r²SCAN-D4/SMD//B3LYP-D4 gives the aqueous cleavage of the Si-O bond of SiF-O at a corner of the cage Si4O6, whose other corners bear H (a cluster model of SiO2) by OH⁻ (3 further explicit waters, etchant at 1 mol/L, associative path) (remark: this method missed its lab check) an activation free energy at 25 °C (largest rise from the reactants or any earlier minimum) of 36.6 kJ/mol and a log10 of the per-bond transition state theory rate in s⁻¹ at 25 °C in 1 M etchant of 6.4.
harmonic transition-state theory on r²SCAN+rVV10//rev-vdW-DF2 predicts that the bond scission of adsorbed CH3CNHCH2 that gives CH3CNHCH* and H* on rhodium (111) (remark: the same calculation in rev-vdW-DF2 missed its lab check on barriers; the slab's lower magnetic state isn't used) has a log10 of the forward rate constant in s⁻¹ at 200 °C of 10.2, a log10 of the forward rate constant in s⁻¹ at 300 °C of 10.8, a log10 of the forward rate constant in s⁻¹ at 400 °C of 11.3 and a log10 of the reverse rate coefficient in s⁻¹ per surface site at 300 °C, for unit coverages of the reacting species of 6.7.
r²SCAN+SOC + Boltzmann transport with a constant mean free path gives CoAs2 (space group Pnnm) (r2SCAN structure, axes c < a < b) (remark: not checked against measurements) a Δρ⊥/ρ0 (orbital, averaged over three axes, Bλ = 100 T·nm) of 1.1 %, a Δρ⊥/ρ0 (orbital, averaged over three axes, Bλ = 1000 T·nm) of 31 %, an orbital contribution to the longitudinal magnetoresistance at Bλ = 100 T nm, averaged over x, y and z of 0.18 % and an orbital contribution to the longitudinal magnetoresistance at Bλ = 1000 T nm, averaged over x, y and z of 8.9 %.
r²SCAN + Boltzmann transport with a constant mean free path gives Ta2AlC MAX phase (space group P63/mmc, #194) (r2SCAN structure) (remark: this method missed its lab check; so anisotropic that a polycrystal's value can lie far from the mean) an ordinary RH (B ∥ a, B → 0, 295 K) of -3.88 ×10⁻¹⁰ m³/C, an ordinary Hall coefficient R0 in the low-field limit (T = 295 K, H ∥ c, negative for electrons) of -1.43 ×10⁻¹⁰ m³/C and an ordinary Hall effect (OHE) coefficient averaged over orientations at 295 K (weak field, negative for electrons) of -3.06 ×10⁻¹⁰ m³/C.
r²SCAN+rVV10 gives tetragonal (P42/nmc) ZrO2 with Ge on 6.25% of the cation sites (clamped to the polar phase's (111) plane at +3% biaxial strain, in its own lowest orientation, one quasi-random Zr30Ge2O64 cell) (remark: the tetragonal cell is distorted, and is tetragonal only on average) a mean Born charge of germanium of 3.91 e, a mean Born charge of zirconium of 5.36 e and a mean Born charge of oxygen of -2.63 e.
r²SCAN predicts that a Ga atom (with a share of the trapped electrons; neighbours O at 1.88, 1.90 and 1.95 Å; nearest metal Ga at 2.40 Å; 2.98 Å from the defect) at an O vacancy holding one H (charge -1; as H on metal; the missing O was bonded to 3 Ga; nearest metals Ga at 1.9 Å, Ga at 1.9 Å, Ga at 2.3 Å, Zn at 3.2 Å and Ga at 3.3 Å) in amorphous gallium zinc oxide with an atomic Ga:Zn ratio of 2:1 (remark: such values missed their lab check; a learned potential made the glass; metals trap two of the electrons, and in HSE06 such forms are almost never as stable as charge +1) has a ⁷¹Ga QCC (C_Q) of 21.7 MHz and an electric field gradient asymmetry parameter of 0.49.
ωB97M-V//r²SCAN+rVV10 gives the reaction Al(NMe2)3* → Al vacancy + Al(NMe2)3(g) at a top Al atom (originally bonded to 5 F) on α-AlF3(01-12), 5c site (1.92 nm² cell) (remark: not checked against measurements; a state may be metastable) an E_des(etch product) of 4.46 eV.
PBEsol predicts that ZnO (wurtzite), Ca content 25% of cation sites ((0001) film at +1% biaxial strain, one quasi-random Zn36Ca12O48 cell) (remark: the same calculation in r2SCAN+rVV10 missed its lab check) has an ε∞,⊥ of 4.40 and a high-frequency dielectric constant parallel to the c axis of 4.43.
r²SCAN-D4//ωB97X-D3(BJ) gives gaseous GeH3F (name: fluorogermane) (remark: not checked against measurements; the ion is at best metastable) an adiabatic electron affinity (AEA) of -0.26 eV and a VDE of the anion of 1.55 eV.
PBEsol predicts that the band of the Si-O stretch of OH bonded to Si (mixed with the motion of the slab's own bonds; 2 modes per cell) at the reacting site after the step O-H* + O-SiMe2(NMe2)* → (O)2SiMe2* + HNMe2 (earlier: SiMe2(NMe2)2 binds at O-H and loses NMe2 as HNMe2) on OH-terminated amorphous SiO2 (4.1 OH nm⁻²) (1.5 nm² cell) (remark: such values missed their lab check in r2SCAN+rVV10; one small patch, and a learned potential made the glass; the product may have lower forms) has an intensity-weighted band centre (harmonic) of 966 1/cm.
r²SCAN+rVV10 predicts that AlMe2(OiPr) adsorbed on Si(110), with one H on each top Si atom (coverage 0.80 per nm², intact) has a distortion energy of the surface on adsorption of 0.01 eV, a distortion energy of the adsorbate, E_dist,ads of 0.07 eV, an interaction energy between the deformed adsorbate and the deformed surface of -0.61 eV and an adsorption energy contribution from nonlocal vdW correlation of -0.36 eV.
r²SCAN predicts that an O atom (bonded to 2 Ga and 1 Zn; 2.53 Å from the defect) at interstitial H (charge -1; as a hydroxyl; nearest metals Zn at 2.2 Å, Ga at 2.4 Å, Ga at 2.6 Å, In at 2.7 Å and Ga at 3.1 Å) in InGaZnO4 (amorphous) (remark: such values missed their lab check; a learned potential made the glass; the structure isn't a minimum in HSE06; metals trap two of the electrons, and in HSE06 such forms are almost never as stable as charge +1; includes a lasting rearrangement of the glass; the sign means little, as η is near 1) has a ¹⁷O quadrupolar coupling constant C_Q of -5.64 MHz and an electric field gradient asymmetry parameter of 0.91.